First-principles data

formula, system, method, remark, "length of the Br–Al bond formed in the reaction, in the product geometry [Å]"
"a-Al2O3 surface, F surface density 7.2 nm⁻²", "ligand transfer F* + SiBr4 → Br* + SiFBr3, which hands Br to a top Al atom (originally bonded to 2 O and 2 F), in-plane supercell area: 1.11 nm2", r2SCAN+rVV10, "one patch of a glass that a learned potential made; the surface is metastable, as it has a lower form", 2.24